First-principles data

Calculations on MgHg₂Se₃ (Cmc2₁) with PBEsol yield a formation energy of -0.53 eV per atom. Calculations on ordered Al₀.₂₅Ga₀.₇₅SF (P3m1) with r²SCAN+D3(BJ) yield a formation energy of -1.81 eV per atom.